{"formula": "In₆AlAs₄Sb₃", "sg": "#44", "case": "(001) biaxial strain, ε∥ = +1%, ε⊥ = 0", "xc": "LDA", "energy difference ΔE with respect to the unstrained lattice [meV atom⁻¹]": 2.119, "average in-plane normal stress (+ tensile, − compressive) [GPa]": 1.164}
{"formula": "Sc2GaAlN4", "sg": "P3m1", "case": "at 3 GPa", "xc": "PBE", "remark": "without LO-TO splitting", "maximum zone-center phonon frequency (no LO-TO splitting) [cm⁻¹]": 735}
{"formula": "Sr₂ScMn₃O₇", "sg": "#47", "xc": "PBE+U", "total magnetic moment per atom [Bohr magnetons per atom]": 1.0}
{"formula": "In₂Al₅", "sg": "#166", "xc": "PBE", "a [angstrom]": 3.079, "length of lattice vector c [angstrom]": 50.70, "ρ [g/cm3]": 4.363, "⟨dNN⟩ [angstrom]": 2.891, "shortest In–X distance (X in the first shell) [angstrom]": 3.079, "maximum distance from In to its first-shell neighbors [angstrom]": 3.146}
{"formula": "Sn₄S₅Se₃", "sg": "#6", "case": "ordered Pm structure with 46% unlike-atom pairs", "xc": "PBE+D3(BJ)", "atomic volume [Å³/atom]": 24}
{"formula": "In₂PSb", "sg": "#115", "xc": "r2SCAN", "remark": "doubtful: the gap is so narrow that the bands may be crossed or inverted", "calculated direct band gap [eV]": 0.070}
{"formula": "PbSn", "sg": "#119", "case": "at p = 4 GPa", "xc": "PET-OMat-S (machine-learned potential)", "atomic volume [Å³/atom]": 29}
{"formula": "HfMoSe₃Te", "sg": "#156", "xc": "rev-vdW-DF2", "density of electronic states g(E) within roughly 0.2 eV on either side of the Fermi level [states/eV per atom]": 0.371}
{"formula": "SrNbO₂Se", "sg": "#123", "case": "at p = 10 GPa", "xc": "PET-MAD-S 1.6 (machine-learned potential)", "atomic volume [Å³/atom]": 16}
{"formula": "Pt₃Zn₃AlIn", "sg": "#38", "xc": "MACE-MPA-0 (machine-learned potential)", "heat of formation [eV per atom]": -0.5}
{"formula": "WMoN2", "sg": "P-3m1", "case": "+0.75% shear strain between [1-100] and [0001]", "xc": "PET-OMat-S (machine-learned potential)", "energy difference ΔE with respect to the unstrained lattice [meV atom⁻¹]": 0.603, "stress in shear [GPa]": 2.245}
{"formula": "AuAlCl₄", "sg": "#12", "xc": "PET-OMAD-S+D3(BJ) (machine-learned potential)", "heat of formation [eV per atom]": -1.0}
{"formula": "Ga₃Al₃P₅As", "sg": "#25", "xc": "PBE", "minimum optical phonon frequency ω_min at the Γ point (imaginary modes negative) [cm⁻¹]": 71.32, "ε∞ (isotropic average)": 9.717, "mean long-wavelength refractive index": 3.117}
{"formula": "GeBiSbTe₄", "sg": "#160", "case": "-2% equibiaxial strain in (0001)", "xc": "MACE-MPA-0 (machine-learned potential)", "energy difference ΔE with respect to the unstrained lattice [meV atom⁻¹]": 3.457, "average in-plane normal stress (+ tensile, − compressive) [GPa]": -0.881}
{"formula": "PtAg3", "sg": "Pm-3m", "xc": "PBEsol", "second-order elastic constant C44 [GPa]": 62.09, "Hill-averaged Poisson ratio": 0.378, "polycrystalline longitudinal sound velocity [km/s]": 3.938, "vt (polycrystal) [km/s]": 1.742, "ΘD (elastic) [K]": 231.8}
{"formula": "Li₂HCl", "sg": "#127", "xc": "PBE", "ρ [g/cm3]": 1.495, "⟨dNN⟩ [angstrom]": 2.201, "a [angstrom]": 6.073, "length of lattice vector c [angstrom]": 3.032, "⟨d⟩ from the Li site to its 2 NNs [angstrom]": 2.018}